In5Al3Pd2Ce (Cm, no. 8); PET-OMat-S (machine-learned potential); polycrystalline transverse sound velocity 1.938 km/s; Debye temperature ΘD from the average sound velocity 232.0 K